First-principles data

crystal, symmetry, method, thin-film extinction coefficient (k) at λ = 248 nm, thin-film refractive index (n) at λ = 248 nm
Fe2O(PO4), C2/c, "r²SCAN+U with the gap of HSE06, with independent particles", 0.51, 1.92